| Crystal | Space group | System | Method | Remark | E_f [eV] |
|---|---|---|---|---|---|
| SnGe4Si | C2, #5 | neutral Sn vacancy, 24-atom cell, from the pure elements | DFT-PBEsol | - | 2.34 |
| CdHgTe2 | P3m1, #156 | neutral Te vacancy (next to 3 Cd and 1 Hg), 36-atom cell, from the pure elements | MACE-MPA-0 (machine-learned potential) | - | 1.61 |
| ε-FeSi | P213 | neutral Si vacancy, 32-atom cell, Si-rich | DFT-PBEsol | - | 3.37 |
| CdHgZn2S4 | P3m1, #156 | neutral Cd antisite on the Zn site (site 1 of 2), under +2.4% of biaxial strain in the (0001) plane, 32-atom cell, from the pure elements | MACE-MPA-0 (machine-learned potential) | - | 0.24 |
| Mg2AlIn | P2/m | neutral Al interstitial, 32-atom cell, from the pure elements | DFT-PBE | doubtful: it includes the strain energy of another functional's geometry | 1.22 |
| MgZnSe2 | P3m1 | neutral Zn vacancy, 36-atom cell, from the pure elements | DFT-PBEsol | - | 3.64 |
| Ga4Te3Se | P3m1 | neutral Se-on-Ga antisite (site 4 of 4), under +2.25% of biaxial strain in the (0001) plane, 32-atom cell, from the pure elements | MACE-MPA-0+D3(BJ) (machine-learned potential) | - | 1.32 |
| SrAlSi | P-6m2, #187 | neutral Sr vacancy, 24-atom cell, from the pure elements | DFT-PBE | doubtful: it includes the strain energy of another functional's geometry | 2.61 |
| Sn3GeO8 | C2/m, #12 | neutral O vacancy (site 1 of 3), 36-atom cell, from the pure elements | DFT-PBEsol | - | 4.05 |
| LiMg2Pt | R-3m | neutral Mg-on-Li antisite, under +2% of biaxial strain in the (111) plane, 32-atom cell, from the pure elements | DFT-PBE | - | 0.36 |
| YCI | C2/m, #12 | neutral native C interstitial, 24-atom cell, from the pure elements | PBE+D3(BJ) | - | 1.91 |
| Sr2ZrTiO6 | I4/m, #87 | neutral O vacancy (site 2 of 2), 40-atom cell, from the pure elements | DFT-PBEsol | - | 6.18 |
| CuAgBr2 | P-4m2 | neutral Br vacancy, 32-atom cell, from the pure elements | PET-OMat-S (machine-learned potential) | - | 1.73 |
| LaGaTe3 | P3m1, #156 | neutral native Te interstitial, 35-atom cell, from the pure elements | r2SCAN+rVV10 | doubtful: it includes the strain energy of another functional's geometry | 1.16 |
| Mg3Zn2O5 | C2/m, #12 | neutral O vacancy (next to 3 Mg and 3 Zn), 30-atom cell, from the pure elements | MACE-MPA-0+D3(BJ) (machine-learned potential) | - | 5.77 |
| Ti2SiGe | C2/m, #12 | neutral Ge vacancy, 32-atom cell, from the pure elements | DFT-PBE | - | 1.96 |
| WMo3Te8 | P-6m2, #187 | neutral W antisite on the Mo site (site 2 of 2), 36-atom cell, from the pure elements | DFT (r2SCAN) | doubtful: it includes the strain energy of another functional's geometry | 0.65 |
| Cd2SSe | P-4m2 | neutral Se-on-S antisite, under +1.5% of biaxial strain in the (001) plane, 32-atom cell, from the pure elements | DFT-PBEsol | - | 0.10 |
| TiTaAl6 | Cmmm, #65 | neutral Ta vacancy, 32-atom cell, from the pure elements | rSCAN | doubtful: it includes the strain energy of another functional's geometry | 2.33 |
| CuPt-ordered Ga2PAs | R3m | neutral Ga vacancy (next to 3 As and 1 P), 28-atom cell, from the pure elements | rSCAN | doubtful: it includes the strain energy of another functional's geometry | 4.21 |
| KHg2 | Imma | neutral K vacancy, 24-atom cell, K-rich | PET-OMat-S (machine-learned potential) | - | 1.00 |
| rutile RuO2 | - | neutral native O interstitial, 24-atom cell, Ru-rich | DFT-PBEsol | - | 4.60 |
| GeSi5N8 | I-4, #82 | neutral Si vacancy (site 2 of 2), 28-atom cell, from the pure elements | DFT-PBE | doubtful: it includes the strain energy of another functional's geometry | 9.83 |
| HgZn4As3 | P4/mmm, #123 | neutral As antisite on the Hg site, 32-atom cell, from the pure elements | DFT-PBEsol | - | 1.08 |
| Al2CS | R-3m, #166 | neutral C vacancy, 28-atom cell, from the pure elements | DFT-PBE | doubtful: it includes the strain energy of another functional's geometry | 2.08 |
| TiMoN | P3m1 | neutral N vacancy, 27-atom cell, from the pure elements | DFT-PBEsol | - | 3.32 |
| NbWS2Se2 | P-6m2, #187 | neutral W vacancy, 24-atom cell, from the pure elements | DFT-PBE | doubtful: it includes the strain energy of another functional's geometry | 5.79 |
| CaC2-type LaC2 | - | neutral La vacancy, 24-atom cell, C-rich | MACE-MPA-0 (machine-learned potential) | - | 5.00 |
| InGaSe2 | P-3m1 | neutral Ga vacancy, 32-atom cell, from the pure elements | DFT (LDA) | doubtful: it includes the strain energy of another functional's geometry | 2.32 |
| ScAlN2 | Pna21, #33 | neutral N vacancy (site 2 of 2), 32-atom cell, from the pure elements | SevenNet-0 (machine-learned potential) | - | 4.42 |
| Ti7WC4 | R3m, #160 | neutral C vacancy (next to 5 Ti and 1 W), 24-atom cell, from the pure elements | DFT-PBEsol | - | 2.80 |
| Ge3Si | R-3m, #166 | neutral Ge vacancy (site 3 of 3), 32-atom cell, Si-rich | DFT-PBEsol | - | 2.16 |